Computed values

DFT-PBEsol gives a single adatom of Co on the Pt(111) substrate capped with one pseudomorphic Ag layer (remark: the added element's arrangement is assumed) a shortest distance to an Ag atom at the most stable adsorption site of 2.51 Å, a height h at the preferred adsorption site, above the top atom of the clean surface of 1.88 Å, a net Bader charge at the lowest-energy adsorption site of 0.28 e, an absolute Hirshfeld spin moment of the adatom at its most stable site of 2.16 μ_B and a hcp-hollow energy minus fcc-hollow energy of 0.009 eV.
r²SCAN+rVV10 predicts that N/Ag(111) (single adatom) has a shortest interatomic distance to Ag at the top of the lowest hopping barrier of 2.04 Å, an adatom height at the transition state of the easiest hop, relative to the clean surface's outermost atom of 1.08 Å, a net Bader charge at the saddle point of the lowest-energy hopping path of -0.83 e and an adatom spin moment magnitude (Hirshfeld) at the lowest-barrier hopping saddle point of 0.55 μ_B.
r²SCAN+rVV10 predicts that an isolated Cu adatom on 2 ML of pseudomorphic Ag on Mo(110) (remark: probably depends on the cell's size; the added element's arrangement is assumed) has a shortest interatomic distance to Ag at the top of the lowest hopping barrier of 2.48 Å, an adatom height at the transition state of the easiest hop, relative to the clean surface's outermost atom of 1.95 Å, a net Bader charge at the saddle point of the lowest-energy hopping path of 0.05 e and an adatom spin moment magnitude (Hirshfeld) at the lowest-barrier hopping saddle point of 0.00 μ_B.
r²SCAN+rVV10 gives an isolated Cu adatom on 2 ML of pseudomorphic Ag on W(110) (remark: a lower site may have been missed; the added element's arrangement is assumed) a shortest interatomic distance to Ag at the top of the lowest hopping barrier of 2.47 Å, an adatom height at the transition state of the easiest hop, relative to the clean surface's outermost atom of 1.94 Å, a net Bader charge at the saddle point of the lowest-energy hopping path of 0.03 e and an adatom spin moment magnitude (Hirshfeld) at the lowest-barrier hopping saddle point of 0.00 μ_B.